{"formula": "O interstitial in amorphous InGaZnO4", "case": "at a site where it rests at charge 0 as a peroxide ion, with O bonded to In at 2.12 Å, In at 2.16 Å, and O bonded to In at 2.11 Å", "xc": "HSE06", "remark": "a learned potential made the glass; not checked against measurements, and a related check on crystals missed; a single hole may be bound too weakly; one site in one model", "trap depth E_c − E_t (-1/0) [eV]": 0.94, "trap depth E_c − E_t (-2/-1) [eV]": 1.20, "trap level E_t − E_v (-1/0) [eV]": 1.63, "trap level E_t − E_v (-2/-1) [eV]": 1.36}